Relaxed structures from a DFT study of Ti substituting for Co at the Σ5 (310)[001] symmetric tilt grain boundary in fluorite CoSi2

They can include metastable forms and reference structures, such as a clean host or a free molecule. Learned potentials proposed many of the starting structures, and made any amorphous part.

A periodic cell (Co57Si116Ti), relaxed in r2SCAN with the first 30 atoms held:
174
Lattice="10.6311 0 0 0 8.4046 0 0 0 24.8159" pbc="T T T"
Co 2.725 0.786 0.029
Si 3.656 7.072 0.006
Co 8.019 0.847 0.064
Si 0.061 6.964 0.959
Si 1.296 2.67 1.147
Si 9.299 2.707 1.142
Si 6.72 2.503 1.173
Si 3.938 2.69 1.153
Co 5.468 6.508 1.215
Co 7.831 4.404 1.833
Si 4.041 0.046 1.969
Si 6.635 0.032 1.978
Si 9.235 0.237 1.963
Si 1.421 0.259 1.953
Co 2.629 4.325 1.968
Co 8.079 4.057 22.852
Si 1.355 8.123 22.975
Si 9.35 8.109 22.986
Si 1.401 2.174 23.518
Si 9.254 2.189 23.509
Co 5.449 6.568 23.541
Si 6.733 2.352 23.583
Si 3.936 2.537 23.591
Co 0.077 6.292 23.7
Co 10.608 3.738 24.37
Si 6.377 4.64 24.621
Co 4.04 4.792 24.641
Si 8.87 5.306 24.746
Si 1.798 5.151 24.792
Si 7.248 7.15 24.793
Co 5.315 1.777 2.721
Co 10.606 1.853 2.802
Si 1.357 5.996 2.817
Si 9.259 6.002 2.776
Si 3.972 5.974 2.87
Si 6.682 6.012 2.999
Si 9.243 3.536 3.609
Co 2.65 7.722 3.631
Si 1.331 3.516 3.655
Si 3.982 3.476 3.663
Si 6.617 3.486 3.652
Co 8.006 7.731 3.669
Co 10.597 5.197 4.442
Si 1.308 0.988 4.496
Si 3.988 0.992 4.488
Si 6.634 0.987 4.5
Si 9.317 1.004 4.514
Co 5.303 5.157 4.55
Co 2.643 2.657 5.332
Co 7.971 2.673 5.315
Si 1.309 6.875 5.323
Si 3.976 6.874 5.332
Si 9.316 6.886 5.346
Si 6.638 6.886 5.359
Si 1.312 4.367 6.149
Co 10.627 0.15 6.193
Co 5.306 0.159 6.18
Si 3.941 4.344 6.18
Si 6.674 4.359 6.186
Si 9.3 4.363 6.167
Si 1.311 1.84 7.026
Si 3.954 1.816 7.035
Si 6.662 1.826 7.042
Si 9.296 1.847 7.04
Co 2.63 6.053 7.015
Co 7.988 6.072 7.015
Co 5.315 3.519 7.818
Si 3.968 7.725 7.849
Co 0.012 3.545 7.862
Si 1.29 7.709 7.892
Si 6.637 7.731 7.872
Si 9.316 7.736 7.905
Si 3.982 5.195 8.646
Si 6.624 5.214 8.625
Co 2.585 0.97 8.742
Si 1.336 5.209 8.706
Si 9.32 5.231 8.675
Co 7.988 0.99 8.77
Si 3.965 2.682 9.427
Si 9.304 2.712 9.536
Si 1.31 2.709 9.57
Si 6.619 2.72 9.56
Co 5.3 6.866 9.579
Co 0 6.927 9.655
Si 3.948 0.127 10.332
Co 7.972 4.417 10.275
Si 6.62 0.124 10.363
Co 2.733 4.359 10.38
Si 1.289 0.247 10.554
Si 9.285 0.257 10.56
Co 5.201 1.835 11.124
Si 1.386 6.044 11.141
Si 3.934 6.098 11.146
Si 9.193 6.115 11.133
Si 6.63 5.95 11.164
Co 10.57 2.081 11.371
Si 1.836 3.158 12.117
Si 8.808 3.402 12.104
Co 6.564 3.634 12.249
Si 4.274 3.777 12.169
Si 3.375 1.288 12.38
Si 6.996 1.373 12.41
Co 2.637 7.568 12.437
Co 7.88 7.655 12.44
Si 10.605 1.335 13.392
Si 1.469 5.867 13.516
Si 9.14 5.922 13.514
Co 5.173 1.86 13.606
Si 6.632 5.702 13.55
Si 3.952 5.885 13.565
Ti 0.017 3.84 13.922
Co 2.75 4.001 14.209
Co 8.019 4.079 14.323
Si 1.438 8.178 14.413
Si 9.159 8.185 14.417
Si 4.008 8.368 14.377
Si 6.559 8.362 14.376
Co 0.01 6.488 15.14
Co 5.31 6.612 15.138
Si 1.485 2.312 15.259
Si 9.149 2.332 15.277
Si 6.622 2.451 15.265
Si 3.982 2.405 15.393
Si 4.007 4.908 16.047
Co 2.674 0.643 16.106
Co 7.925 0.666 16.077
Si 1.41 4.886 16.055
Si 6.644 4.919 16.061
Si 9.248 4.909 16.089
Co 0.019 3.2 16.762
Si 1.31 7.382 16.898
Si 4.024 7.401 16.937
Si 6.605 7.405 16.923
Si 9.311 7.4 16.893
Co 5.322 3.259 16.968
Si 9.301 1.532 17.737
Co 2.67 5.725 17.726
Co 7.96 5.746 17.747
Si 1.325 1.523 17.752
Si 4.006 1.524 17.79
Si 6.628 1.536 17.771
Si 1.319 4.028 18.537
Si 9.312 4.027 18.524
Si 3.985 4.065 18.634
Si 6.65 4.079 18.626
Co 0.001 8.25 18.556
Co 5.32 8.245 18.634
Co 2.644 2.364 19.426
Co 7.985 2.38 19.429
Si 1.345 6.569 19.425
Si 9.3 6.578 19.423
Si 3.979 6.567 19.47
Si 6.662 6.58 19.477
Si 1.345 0.656 20.246
Si 9.309 0.685 20.227
Co 10.614 4.862 20.202
Si 4.001 0.712 20.309
Si 6.644 0.715 20.29
Co 5.311 4.887 20.34
Si 1.276 3.154 21.069
Si 3.918 3.239 21.11
Si 6.696 3.239 21.119
Si 9.331 3.17 21.09
Co 2.665 7.433 21.175
Co 8.031 7.462 21.164
Si 1.31 5.736 21.844
Si 6.734 5.706 21.903
Si 9.338 5.719 21.911
Co -0.001 1.366 21.958
Co 5.314 1.625 22.038
Si 3.955 5.658 22.063
Co 2.453 4.039 22.778
Si 4.026 8.313 22.782
Si 6.658 8.318 22.755

A periodic cell (Co57Si116Ti), relaxed in r2SCAN with the first 30 atoms held:
174
Lattice="10.6311 0 0 0 8.4046 0 0 0 24.8159" pbc="T T T"
Co 2.725 0.786 0.029
Si 3.656 7.072 0.006
Co 8.019 0.847 0.064
Si 0.061 6.964 0.959
Si 1.296 2.67 1.147
Si 9.299 2.707 1.142
Si 6.72 2.503 1.173
Si 3.938 2.69 1.153
Co 5.468 6.508 1.215
Co 7.831 4.404 1.833
Si 4.041 0.046 1.969
Si 6.635 0.032 1.978
Si 9.235 0.237 1.963
Si 1.421 0.259 1.953
Co 2.629 4.325 1.968
Co 8.079 4.057 22.852
Si 1.355 8.123 22.975
Si 9.35 8.109 22.986
Si 1.401 2.174 23.518
Si 9.254 2.189 23.509
Co 5.449 6.568 23.541
Si 6.733 2.352 23.583
Si 3.936 2.537 23.591
Co 0.077 6.292 23.7
Co 10.608 3.738 24.37
Si 6.377 4.64 24.621
Co 4.04 4.792 24.641
Si 8.87 5.306 24.746
Si 1.798 5.151 24.792
Si 7.248 7.15 24.793
Co 5.314 1.774 2.716
Co 10.604 1.853 2.801
Si 1.352 5.991 2.813
Si 9.257 6 2.772
Si 3.971 5.969 2.868
Si 6.677 6.005 3
Si 6.607 3.481 3.648
Si 9.231 3.529 3.61
Co 2.65 7.715 3.627
Si 1.334 3.509 3.654
Si 3.98 3.469 3.662
Co 7.998 7.723 3.665
Co 10.591 5.189 4.437
Si 1.305 0.98 4.487
Si 3.991 0.979 4.484
Si 6.62 0.974 4.496
Si 9.301 1.002 4.503
Co 5.297 5.147 4.548
Co 2.652 2.642 5.331
Co 7.94 2.662 5.312
Si 1.312 6.862 5.311
Si 3.971 6.859 5.331
Si 9.291 6.867 5.343
Si 6.63 6.869 5.359
Si 1.313 4.351 6.127
Si 9.267 4.352 6.136
Co 5.302 0.144 6.186
Co 10.611 0.135 6.168
Si 3.96 4.318 6.195
Si 6.633 4.331 6.211
Si 1.306 1.816 6.999
Si 3.965 1.813 7.041
Si 6.633 1.824 7.047
Si 9.265 1.818 7.016
Co 2.636 6.018 7.01
Co 7.959 6.032 7.02
Co 10.607 3.521 7.797
Si 1.305 7.7 7.819
Si 3.983 7.675 7.846
Si 9.267 7.729 7.848
Co 5.301 3.513 7.897
Si 6.615 7.691 7.873
Si 1.271 5.219 8.648
Co 2.607 0.927 8.717
Si 3.908 5.145 8.699
Si 6.685 5.152 8.708
Si 9.31 5.223 8.666
Co 7.951 0.97 8.762
Si 1.282 2.652 9.451
Si 3.905 2.679 9.48
Si 9.291 2.683 9.482
Si 6.643 2.729 9.621
Co 5.292 6.78 9.607
Co 10.614 6.99 9.552
Si 3.957 0.071 10.312
Si 6.572 0.105 10.329
Co 2.479 4.321 10.412
Co 8.096 4.373 10.428
Si 1.289 0.255 10.503
Si 9.292 0.282 10.548
Si 1.39 6.198 11.094
Si 9.212 6.239 11.11
Co 5.176 1.829 11.15
Si 3.922 5.961 11.155
Si 6.725 6.037 11.198
Co 10.626 2.071 11.277
Co -0.001 4.666 11.901
Si 3.907 3.577 12.119
Si 3.419 1.101 12.396
Si 7.026 1.239 12.395
Si 8.893 3.153 12.375
Ti 6.49 3.633 12.409
Si 1.632 3.136 12.465
Co 2.654 7.429 12.505
Co 7.981 7.636 12.458
Si 10.589 1.391 13.364
Si 1.326 5.671 13.546
Si 9.382 5.755 13.538
Co 5.18 1.746 13.643
Si 3.975 5.81 13.602
Si 6.796 5.944 13.614
Co 2.773 3.999 14.281
Co 8.018 4.161 14.356
Si 1.423 8.144 14.375
Si 9.217 8.154 14.391
Si 3.985 8.305 14.428
Si 6.586 8.371 14.416
Si 1.374 2.389 15.201
Si 9.274 2.441 15.209
Si 6.655 2.487 15.221
Co 0.04 6.559 15.219
Co 5.333 6.622 15.174
Si 3.977 2.38 15.405
Co 7.981 0.721 16.039
Si 1.399 4.877 16.038
Co 2.626 0.671 16.091
Si 4.027 4.908 16.07
Si 6.667 4.929 16.093
Si 9.308 4.92 16.093
Co 0.033 3.214 16.849
Si 1.331 7.393 16.928
Si 4.013 7.424 16.935
Si 6.649 7.448 16.927
Si 9.316 7.428 16.905
Co 5.343 3.252 16.971
Si 9.315 1.549 17.733
Co 2.693 5.733 17.738
Si 1.332 1.538 17.761
Si 3.999 1.536 17.778
Si 6.658 1.548 17.752
Co 7.976 5.771 17.768
Si 9.308 4.046 18.542
Si 1.348 4.051 18.559
Si 3.999 4.066 18.632
Si 6.662 4.094 18.625
Co 0.011 8.264 18.581
Co 5.329 8.267 18.619
Co 2.662 2.368 19.437
Co 7.983 2.386 19.433
Si 1.356 6.577 19.43
Si 9.313 6.592 19.435
Si 3.995 6.583 19.472
Si 6.664 6.596 19.478
Si 9.307 0.701 20.227
Co 10.623 4.875 20.218
Si 1.359 0.668 20.254
Si 4.012 0.717 20.309
Si 6.646 0.723 20.288
Co 5.318 4.898 20.34
Si 1.281 3.159 21.068
Si 3.929 3.247 21.115
Si 6.697 3.246 21.119
Si 9.335 3.176 21.089
Co 2.676 7.441 21.178
Co 8.031 7.471 21.166
Si 1.322 5.746 21.85
Si 6.738 5.713 21.904
Si 9.336 5.725 21.916
Co 0 1.367 21.962
Co 5.318 1.629 22.039
Si 3.959 5.66 22.061
Co 2.455 4.041 22.779
Si 4.03 8.32 22.787
Si 6.658 8.321 22.757

A periodic cell (Co57Si116Ti), relaxed in r2SCAN with the first 30 atoms held:
174
Lattice="10.6311 0 0 0 8.4046 0 0 0 24.8159" pbc="T T T"
Co 2.725 0.786 0.029
Si 3.656 7.072 0.006
Co 8.019 0.847 0.064
Si 0.061 6.964 0.959
Si 1.296 2.67 1.147
Si 9.299 2.707 1.142
Si 6.72 2.503 1.173
Si 3.938 2.69 1.153
Co 5.468 6.508 1.215
Co 7.831 4.404 1.833
Si 4.041 0.046 1.969
Si 6.635 0.032 1.978
Si 9.235 0.237 1.963
Si 1.421 0.259 1.953
Co 2.629 4.325 1.968
Co 8.079 4.057 22.852
Si 1.355 8.123 22.975
Si 9.35 8.109 22.986
Si 1.401 2.174 23.518
Si 9.254 2.189 23.509
Co 5.449 6.568 23.541
Si 6.733 2.352 23.583
Si 3.936 2.537 23.591
Co 0.077 6.292 23.7
Co 10.608 3.738 24.37
Si 6.377 4.64 24.621
Co 4.04 4.792 24.641
Si 8.87 5.306 24.746
Si 1.798 5.151 24.792
Si 7.248 7.15 24.793
Co 5.315 1.782 2.721
Co 10.605 1.863 2.804
Si 1.364 6.009 2.817
Si 9.252 6.016 2.779
Si 3.971 5.982 2.878
Si 6.681 6.02 3.006
Si 9.241 3.55 3.619
Co 2.656 7.74 3.635
Si 1.331 3.529 3.665
Si 3.989 3.491 3.668
Si 6.608 3.502 3.654
Co 7.998 7.747 3.673
Co 10.598 5.226 4.446
Si 1.318 1.018 4.496
Si 3.995 1.01 4.5
Si 6.625 1.007 4.513
Si 9.298 1.035 4.512
Co 5.302 5.175 4.565
Co 2.667 2.683 5.347
Co 7.942 2.704 5.329
Si 1.314 6.908 5.325
Si 3.987 6.905 5.34
Si 6.622 6.916 5.366
Si 9.302 6.914 5.355
Si 1.339 4.412 6.136
Si 9.268 4.409 6.15
Co 5.304 0.192 6.217
Co 10.621 0.192 6.18
Si 3.969 4.364 6.221
Si 6.639 4.378 6.233
Si 1.315 1.88 7.018
Si 9.283 1.89 7.03
Co 2.662 6.092 7.021
Co 7.947 6.105 7.03
Si 3.971 1.875 7.079
Si 6.636 1.882 7.074
Co 0.007 3.6 7.805
Si 1.326 7.777 7.836
Co 5.309 3.573 7.948
Si 3.983 7.765 7.906
Si 6.616 7.769 7.93
Si 9.265 7.804 7.851
Si 9.349 5.317 8.642
Si 1.289 5.309 8.661
Si 3.96 5.255 8.7
Si 6.663 5.25 8.705
Co 2.59 1.028 8.768
Co 7.969 1.052 8.79
Si 9.327 2.747 9.476
Si 1.292 2.766 9.509
Si 3.916 2.756 9.541
Co 10.615 7.107 9.569
Si 6.647 2.812 9.693
Co 5.295 6.915 9.71
Co 8.163 4.463 10.339
Si 3.86 0.224 10.4
Si 6.677 0.237 10.406
Co 2.545 4.461 10.415
Si 1.28 0.394 10.601
Si 9.273 0.382 10.617
Si 3.802 6.132 11.144
Si 1.362 6.356 11.126
Si 9.167 6.356 11.1
Co 5.177 1.832 11.241
Si 6.687 5.885 11.174
Co 10.589 2.17 11.325
Co 10.59 4.801 11.845
Si 4.179 3.758 12.046
Co 6.584 3.684 12.176
Si 1.632 3.342 12.27
Si 8.847 3.325 12.289
Ti 5.327 7.691 12.436
Co 2.584 7.728 12.5
Co 7.957 7.703 12.469
Si 6.795 1.481 12.729
Si 3.674 1.402 12.773
Si 10.59 1.492 13.391
Si 6.68 5.607 13.536
Si 1.276 5.673 13.534
Si 9.315 5.734 13.536
Si 3.851 5.787 13.564
Co 2.757 3.91 14.161
Co 8.004 4.023 14.347
Si 9.287 8.148 14.377
Si 1.321 8.167 14.405
Si 3.832 8.224 14.511
Si 6.793 8.239 14.476
Co 5.301 6.624 15.052
Si 3.934 2.276 15.249
Si 6.725 2.326 15.206
Si 1.354 2.367 15.238
Co 0.018 6.5 15.211
Si 9.291 2.384 15.266
Si 1.376 4.824 16.026
Si 4.009 4.854 16.005
Si 6.642 4.884 16.042
Co 2.606 0.632 16.13
Co 8.027 0.633 16.107
Si 9.293 4.843 16.064
Co 5.324 3.139 16.79
Co 0.031 3.179 16.891
Si 1.314 7.338 16.938
Si 9.336 7.346 16.931
Si 4.008 7.363 16.946
Si 6.629 7.37 16.922
Co 2.706 5.667 17.703
Co 7.939 5.696 17.733
Si 1.32 1.494 17.789
Si 3.992 1.494 17.767
Si 6.661 1.496 17.759
Si 9.327 1.505 17.773
Si 1.348 4.018 18.579
Si 4.021 3.99 18.562
Si 6.622 4.004 18.554
Si 9.298 4.018 18.557
Co 0.011 8.209 18.603
Co 5.324 8.218 18.601
Co 2.674 2.335 19.433
Co 7.97 2.353 19.436
Si 1.371 6.529 19.422
Si 9.287 6.54 19.423
Si 3.989 6.535 19.462
Si 6.663 6.55 19.465
Si 9.302 0.667 20.241
Co 10.621 4.855 20.228
Si 1.361 0.639 20.263
Si 4.021 0.684 20.299
Si 6.634 0.689 20.283
Co 5.317 4.84 20.281
Si 1.288 3.136 21.064
Si 3.925 3.222 21.106
Si 6.7 3.221 21.115
Si 9.329 3.158 21.086
Co 2.683 7.415 21.172
Co 8.014 7.443 21.161
Si 1.321 5.737 21.856
Si 6.706 5.681 21.886
Si 9.331 5.716 21.916
Co 0 1.359 21.962
Co 5.316 1.615 22.039
Si 3.986 5.639 22.038
Co 2.463 4.035 22.773
Si 4.029 8.307 22.782
Si 6.66 8.314 22.757

A periodic cell (Co57Si116Ti), relaxed in r2SCAN with the first 30 atoms held:
174
Lattice="10.6311 0 0 0 8.4046 0 0 0 24.8159" pbc="T T T"
Co 2.725 0.786 0.029
Si 3.656 7.072 0.006
Co 8.019 0.847 0.064
Si 0.061 6.964 0.959
Si 1.296 2.67 1.147
Si 9.299 2.707 1.142
Si 6.72 2.503 1.173
Si 3.938 2.69 1.153
Co 5.468 6.508 1.215
Co 7.831 4.404 1.833
Si 4.041 0.046 1.969
Si 6.635 0.032 1.978
Si 9.235 0.237 1.963
Si 1.421 0.259 1.953
Co 2.629 4.325 1.968
Co 8.079 4.057 22.852
Si 1.355 8.123 22.975
Si 9.35 8.109 22.986
Si 1.401 2.174 23.518
Si 9.254 2.189 23.509
Co 5.449 6.568 23.541
Si 6.733 2.352 23.583
Si 3.936 2.537 23.591
Co 0.077 6.292 23.7
Co 10.608 3.738 24.37
Si 6.377 4.64 24.621
Co 4.04 4.792 24.641
Si 8.87 5.306 24.746
Si 1.798 5.151 24.792
Si 7.248 7.15 24.793
Co 5.315 1.774 2.72
Co 10.607 1.851 2.804
Si 1.361 5.994 2.812
Si 9.256 5.998 2.773
Si 3.991 5.955 2.884
Si 6.665 5.991 3.011
Si 9.236 3.529 3.617
Co 2.659 7.711 3.632
Si 1.345 3.503 3.665
Si 3.986 3.467 3.666
Si 6.617 3.476 3.652
Co 8 7.719 3.667
Co 10.601 5.195 4.433
Si 1.32 0.984 4.49
Si 4.002 0.971 4.49
Si 6.624 0.967 4.502
Si 9.306 0.998 4.505
Co 5.309 5.121 4.595
Co 2.68 2.642 5.345
Co 7.942 2.659 5.319
Si 3.981 6.846 5.335
Si 1.331 6.852 5.329
Si 6.641 6.861 5.362
Si 9.297 6.864 5.352
Si 1.332 4.358 6.12
Si 9.286 4.351 6.138
Co 5.306 0.125 6.196
Co 10.627 0.137 6.169
Si 4.007 4.277 6.261
Si 6.626 4.297 6.27
Si 1.336 1.804 7.006
Si 6.647 1.8 7.038
Si 9.274 1.818 7.014
Co 2.679 5.997 7.03
Co 7.955 6.025 7.031
Si 3.979 1.797 7.052
Co 0.016 3.512 7.782
Si 1.34 7.701 7.809
Si 9.273 7.739 7.839
Si 4 7.665 7.864
Si 6.613 7.675 7.882
Co 5.337 3.426 8.061
Si 9.368 5.234 8.641
Co 2.629 0.939 8.744
Si 3.955 5.145 8.723
Si 6.716 5.145 8.718
Si 1.31 5.201 8.674
Co 7.934 0.978 8.773
Si 9.325 2.663 9.43
Si 1.276 2.667 9.476
Si 3.852 2.671 9.532
Co 0.013 7.018 9.518
Co 5.303 6.792 9.706
Si 6.699 2.752 9.835
Si 3.837 0.032 10.334
Si 6.809 8.349 10.345
Co 8.232 4.373 10.382
Co 2.561 4.278 10.468
Si 1.26 0.273 10.553
Si 9.335 0.271 10.556
Si 1.351 6.187 11.082
Si 9.277 6.222 11.103
Si 6.708 5.751 11.183
Si 3.83 5.947 11.169
Co 10.581 2.122 11.287
Co 0.035 4.65 11.973
Si 6.889 1.339 12.206
Co 6.595 3.545 12.16
Si 3.475 1.239 12.294
Ti 5.317 7.704 12.33
Si 1.776 3.073 12.38
Si 8.853 3.26 12.403
Si 4.262 3.68 12.364
Co 8.017 7.59 12.441
Co 2.557 7.535 12.459
Si 10.579 1.467 13.366
Si 6.702 5.678 13.546
Si 1.278 5.754 13.548
Si 9.33 5.761 13.55
Co 5.208 1.764 13.582
Si 3.829 5.883 13.6
Co 2.702 4.075 14.273
Si 3.93 0.013 14.427
Si 6.676 0.019 14.398
Co 8.005 4.087 14.371
Si 1.368 8.197 14.359
Si 9.219 8.18 14.365
Co 5.313 6.683 15.039
Si 1.357 2.446 15.191
Si 9.285 2.442 15.223
Co 10.63 6.593 15.226
Si 3.961 2.459 15.338
Si 6.63 2.474 15.251
Co 7.986 0.737 16.046
Si 1.365 4.92 16.046
Si 4.003 4.964 16.045
Co 2.615 0.724 16.063
Si 9.281 4.925 16.067
Si 6.633 4.963 16.052
Co 0.021 3.245 16.86
Co 5.311 3.299 16.939
Si 1.32 7.434 16.913
Si 9.305 7.449 16.911
Si 4.007 7.46 16.892
Si 6.622 7.459 16.87
Si 3.99 1.572 17.748
Si 6.64 1.585 17.736
Si 9.307 1.573 17.737
Co 2.692 5.779 17.726
Co 7.941 5.79 17.733
Si 1.323 1.564 17.753
Si 9.284 4.078 18.538
Si 1.35 4.082 18.553
Si 3.981 4.094 18.623
Si 6.647 4.105 18.609
Co 0.004 8.287 18.58
Co 5.322 8.283 18.582
Co 2.661 2.386 19.425
Co 7.969 2.404 19.427
Si 1.346 6.597 19.423
Si 9.298 6.601 19.414
Si 3.994 6.607 19.465
Si 6.653 6.614 19.465
Si 1.36 0.686 20.246
Si 9.294 0.718 20.223
Co 10.615 4.891 20.211
Si 4.01 0.729 20.29
Si 6.637 0.732 20.274
Co 5.313 4.912 20.325
Si 1.276 3.17 21.061
Si 9.331 3.187 21.082
Si 3.927 3.257 21.109
Si 6.688 3.256 21.116
Co 2.672 7.453 21.172
Co 8.026 7.48 21.155
Si 1.321 5.753 21.845
Si 6.734 5.72 21.896
Si 9.329 5.733 21.911
Co -0.001 1.37 21.96
Co 5.315 1.632 22.032
Si 3.958 5.67 22.054
Co 2.454 4.044 22.775
Si 4.03 8.322 22.782
Si 6.656 8.322 22.751

A periodic cell (Co57Si116Ti), relaxed in r2SCAN with the first 30 atoms held:
174
Lattice="10.6311 0 0 0 8.4046 0 0 0 24.8159" pbc="T T T"
Co 2.725 0.786 0.029
Si 3.656 7.072 0.006
Co 8.019 0.847 0.064
Si 0.061 6.964 0.959
Si 1.296 2.67 1.147
Si 9.299 2.707 1.142
Si 6.72 2.503 1.173
Si 3.938 2.69 1.153
Co 5.468 6.508 1.215
Co 7.831 4.404 1.833
Si 4.041 0.046 1.969
Si 6.635 0.032 1.978
Si 9.235 0.237 1.963
Si 1.421 0.259 1.953
Co 2.629 4.325 1.968
Co 8.079 4.057 22.852
Si 1.355 8.123 22.975
Si 9.35 8.109 22.986
Si 1.401 2.174 23.518
Si 9.254 2.189 23.509
Co 5.449 6.568 23.541
Si 6.733 2.352 23.583
Si 3.936 2.537 23.591
Co 0.077 6.292 23.7
Co 10.608 3.738 24.37
Si 6.377 4.64 24.621
Co 4.04 4.792 24.641
Si 8.87 5.306 24.746
Si 1.798 5.151 24.792
Si 7.248 7.15 24.793
Co 5.314 1.773 2.716
Co 10.605 1.848 2.802
Si 1.355 5.99 2.812
Si 9.258 5.996 2.772
Si 3.976 5.965 2.871
Si 6.676 6.002 3.001
Si 6.613 3.476 3.648
Si 9.235 3.525 3.608
Co 2.651 7.71 3.632
Si 1.335 3.505 3.652
Si 3.985 3.468 3.66
Co 8.002 7.719 3.666
Co 10.597 5.185 4.434
Si 1.303 0.971 4.493
Si 3.996 0.972 4.482
Si 6.623 0.966 4.496
Si 9.314 0.989 4.511
Co 5.303 5.141 4.558
Co 2.655 2.638 5.321
Co 7.952 2.653 5.307
Si 1.316 6.849 5.321
Si 3.965 6.844 5.338
Si 9.301 6.857 5.339
Si 6.644 6.857 5.364
Si 1.312 4.338 6.127
Si 9.29 4.333 6.14
Co 5.304 0.125 6.177
Co 10.618 0.114 6.189
Si 3.961 4.309 6.199
Si 6.65 4.321 6.208
Si 1.312 1.811 6.984
Si 3.973 1.802 7.02
Si 6.645 1.802 7.036
Si 9.274 1.81 7.013
Co 2.625 5.999 7.03
Co 7.987 6.025 7.028
Co 0.004 3.502 7.812
Si 3.984 7.664 7.834
Co 5.312 3.486 7.883
Si 1.286 7.669 7.86
Si 6.612 7.67 7.871
Si 9.311 7.694 7.886
Co 2.606 0.938 8.677
Co 7.954 0.933 8.743
Si 3.94 5.123 8.695
Si 6.672 5.138 8.669
Si 1.305 5.173 8.7
Si 9.333 5.183 8.656
Si 9.305 2.64 9.469
Si 1.29 2.67 9.499
Si 3.934 2.653 9.474
Si 6.624 2.68 9.613
Co 5.296 6.761 9.595
Co 0.003 6.901 9.676
Si 3.963 0.088 10.263
Co 8.084 4.322 10.336
Si 6.593 0.054 10.358
Si 1.334 0.301 10.411
Si 9.204 0.255 10.488
Co 2.595 4.282 10.463
Co 5.181 1.763 11.138
Si 1.615 6.231 11.108
Si 9.044 6.178 11.06
Si 6.617 5.828 11.186
Si 3.962 6.034 11.204
Co 10.569 2.009 11.323
Co 0.004 4.711 11.791
Si 4.206 3.607 12.197
Si 8.843 3.277 12.343
Co 6.564 3.582 12.271
Si 3.32 1.074 12.378
Si 6.971 1.31 12.399
Si 1.742 3.091 12.36
Co 7.861 7.607 12.421
Ti 0.031 7.682 12.444
Si 10.588 1.575 13.471
Si 1.304 5.56 13.508
Si 9.323 5.645 13.523
Co 5.152 1.785 13.612
Si 6.675 5.727 13.567
Si 3.937 5.895 13.562
Co 2.792 4.035 14.241
Co 7.988 4.095 14.377
Si 9.113 8.209 14.373
Si 1.543 8.256 14.394
Si 6.576 8.35 14.384
Si 4.015 8.376 14.463
Co 0.045 6.61 15.071
Co 5.306 6.625 15.143
Si 1.406 2.448 15.252
Si 9.231 2.447 15.29
Si 6.617 2.456 15.252
Si 3.985 2.436 15.399
Co 7.955 0.708 16.044
Si 1.368 4.923 16.025
Si 9.317 4.947 16.049
Co 2.652 0.722 16.119
Si 4.009 4.931 16.07
Si 6.65 4.948 16.087
Co 0.026 3.256 16.866
Si 1.313 7.425 16.888
Si 4.018 7.448 16.946
Si 6.622 7.446 16.913
Si 9.334 7.44 16.864
Co 5.333 3.28 16.974
Si 9.307 1.566 17.734
Co 2.665 5.766 17.722
Co 7.988 5.792 17.731
Si 1.322 1.564 17.769
Si 4.008 1.562 17.796
Si 6.652 1.567 17.756
Si 9.301 4.072 18.546
Si 1.344 4.077 18.568
Si 3.984 4.097 18.627
Si 6.667 4.113 18.616
Co 0.004 8.27 18.558
Co 5.332 8.28 18.623
Co 2.659 2.388 19.439
Co 7.982 2.403 19.433
Si 1.345 6.595 19.428
Si 9.311 6.6 19.427
Si 3.988 6.597 19.462
Si 6.671 6.604 19.465
Si 1.353 0.68 20.243
Si 9.306 0.709 20.22
Co 10.62 4.89 20.225
Si 4.01 0.729 20.31
Si 6.648 0.734 20.291
Co 5.318 4.914 20.33
Si 1.277 3.167 21.073
Si 9.336 3.184 21.09
Si 3.934 3.259 21.114
Si 6.691 3.255 21.118
Co 2.672 7.451 21.173
Co 8.032 7.478 21.162
Si 6.74 5.72 21.9
Si 9.33 5.732 21.918
Si 1.326 5.753 21.853
Co 0 1.369 21.961
Co 5.317 1.633 22.04
Si 3.956 5.67 22.057
Co 2.458 4.044 22.781
Si 4.03 8.321 22.785
Si 6.657 8.323 22.755
